wurtzite GaN [No. 186], calcium substitutional on gallium complexed with a cadmium substitutional on gallium (Ca_{Ga}–Cd_{Ga}), charge -1, spin 1/2, about Cs symmetry, nucleus: N with 2 Ga at 1.90 Å, 1 Cd at 2.18 Å and 1 Ca at 2.24 Å, with the most spin
functional: DD-PBE0 on HSE06 geometries
¹⁴N isotropic hyperfine coupling constant: 22.7 MHz
¹⁴N anisotropic hyperfine constant b (A∥ = a + 2b): 33.4 MHz
e²Qq/h (¹⁴N): 4.13 MHz
net unpaired spin inside the atomic Voronoi polyhedron: 0.709 electrons

w-AlN, oxygen substitutional on nitrogen complexed with a scandium substitutional on aluminum (O_{N}–Sc_{Al}), charge 0, spin 1/2, about C1 symmetry, nucleus: N with 4 Al at 1.87 to 1.90 Å, 3.57 Å from the atom with the most spin
functional: r2SCAN on HSE06 geometries
remark: in a test radical the isotropic part was over 25% off the all-electron value
¹⁴N isotropic hyperfine coupling constant: 35.4 MHz
¹⁴N anisotropic hyperfine constant b (A∥ = a + 2b): 2.34 MHz

cubic BN, carbon substitutional on boron complexed with a carbon substitutional on boron (C_{B}–C_{B}), charge +1, spin 1/2, about Cs symmetry, nucleus: N with 1 C at 1.45 Å and 3 B at 1.57 to 1.60 Å, 1.45 Å from the atom with the most spin
functional: DD-PBE0 on HSE06 geometries
¹⁴N isotropic hyperfine coupling constant: -5.78 MHz
¹⁴N anisotropic hyperfine constant b (A∥ = a + 2b): 1.29 MHz
e²Qq/h (¹⁴N): 2.41 MHz
net unpaired spin inside the atomic Voronoi polyhedron: 0.009 electrons